Simulation summary

HSE03 run on VRuNiSi3 (Pmm2) finished: calculated bandgap = 0.0 eV
PBEsol run on SrMg2Ta2O8 (R3m) (remark: doubtful) finished: directional harmonic mean hole mass ⟨1/m_h*⟩⁻¹ = 2.168 m_e
r2SCAN+rVV10 run on ZrSnPt2Se8 (P1), (001) biaxial strain, ε = +1% finished: E(ε) − E(0) = 1.215 meV per atom, avg. in-plane stress (+ = tension) = 0.865 GPa
LDA run on VHfPtSe6 (P3m1) finished: DOS within ~0.2 eV of E_F = 0.365 states/eV per atom, spin polarisation near the Fermi level = 65.49 %, maximum atom-resolved spin moment = 1.250 Bohr magnetons
LDA run on half-Heusler NiMnSb, (001) biaxial strain, ε = +2.25% finished: magnetic moment = 1.3 μB/atom [expt.: unstrained NiMnSb (C1_b half-Heusler, F-43m): saturation moment per atom 1.33 μB]
PBEsol run on Mn5Fe2Ni7 (P4/mmm), (001) biaxial strain, ε = +2.4% finished: average volume per atom = 12 Å^3/atom
LDA run on TiMoS2Te2 (P-6m2), (0001) biaxial strain, ε = +2.25% (remark: doubtful: the smearing may have much effect on the result) finished: magnetic moment = 0.0 μB/atom
HSE06 run on Rb4HfS4 (I-42m), at 4 GPa finished: average volume per atom = 33 Å^3/atom